## tetragonal TlLaTiO4 [No. 129]
r2SCAN+rVV10 results
mean Bader basin volume (Tl): 26.6 Å³
mean Bader basin volume (La): 17.4 Å³
mean Bader basin volume (Ti): 7.1 Å³
mean Bader basin volume (O): 13.2 Å³

## BiN2F3 [P21/m]
r2SCAN+rVV10 results
mean Bader charge (Bi): 2.24 e
mean Bader charge (N): 0.00 e
mean Bader charge (F): -0.75 e

## hexagonal YbRe2 [No. 194]
r2SCAN results
states at the Fermi level per eV per atom of its element (Yb 5d): 0.37
states at the Fermi level per eV per atom of its element (Yb 4f): 1.95
states at the Fermi level per eV per atom of its element (Re 5d): 0.49

## Y6As3P2S [C2/m]
r2SCAN results
resistivity times mean free path along worst axis: 45.1 ×10⁻¹⁶ Ω m²

## triclinic Cu2Fe3P6TeO24 [No. 1]
r2SCAN+U results
sizes of spin moments (with spin-orbit coupling, Fe): 4.02 μB
net spin moment (with spin-orbit coupling): 4.00 μB per formula unit

## tetragonal Cm2Ti2O5S2 [No. 139]
r2SCAN results
energy of formation: -3.1 eV per atom

## monoclinic Zn2NiV3O8 [No. 5]
r2SCAN+U results
mean electron mass: 19.00 electron masses

## hexagonal Ti4C2AsTe [No. 187]
r2SCAN results
reflectance (450 nm): 41 %
reflectance (550 nm): 43 %
reflectance (633 nm): 45 %
reflectance (650 nm): 45 %